First-principles data

- NH on am-SiO2 with a surface OH concentration of 4.1×10¹⁴ cm⁻², coverage 0.69 per nm², reacted: NH2 (with H from the surface, on O): ωB97M-V//r²SCAN+rVV10 (remark: the same calculation in r2SCAN+rVV10 missed its lab check; one small patch, and a learned potential made the glass; the surface is metastable, as it has a lower form; other products may be lower) reactive adsorption energy from the gas (negative if exothermic) -2.02 eV
- Mo4 cluster adsorbed on monolayer WS2, lowest-lying isomer found, unreacted with the support: r²SCAN+rVV10 (remark: this method missed its lab check) binding energy per atom against isolated adatoms (positive if bound) 1.96 eV, energy to detach one atom as an isolated adatom 3.34 eV, energy per atom relative to the bulk metal 3.22 eV, binding energy per atom against free atoms (positive if bound) 2.77 eV, energy to split into adsorbed clusters of 2 and 2 atoms 3.45 eV